r²SCAN gives cubic ordered Cd0.75Zn0.25S (P-43m, #215) a clamped-ion permittivity ε_∞ computed with the r2SCAN functional of 5.49.
r²SCAN predicts that AgZn3GaS5 (P1) has a clamped-ion permittivity ε_∞ computed with the r2SCAN functional of 5.71.